First-principles data

We ran r²SCAN on the CuGe₂P₃(13-3) surface (Cc) and found that its γ_surf is 0.91 J m-2.
We ran r²SCAN on the CsCl-type ScIr(110) surface and found that its γ_surf is 2.09 J m-2.
We ran r²SCAN on the Ti₄NbMoAl₂(001) surface (I4/mmm) and found that its γ_surf is 2.22 J m-2.
We ran r²SCAN on the MgRuSi(102) surface (Pnma) and found that its γ_surf is 1.56 J m-2.
We ran r²SCAN on the α-quartz BeF₂(11-22) surface and found that its γ_surf is 0.84 J m-2.
When the (001) surface of Pb2HgO2Cl2 (C2/m) is calculated with r2SCAN+rVV10, the γ_surf is 0.24 J m-2.
When the ThRu₂(100) surface (Fd-3m) is calculated with r²SCAN, the γ_surf is 1.72 J m-2.
We ran r²SCAN on the Mg₃Ni₂Cu₃Sb₃(0001) surface (P3m1) (without spin polarization) and found that its γ_surf is 0.89 J m-2.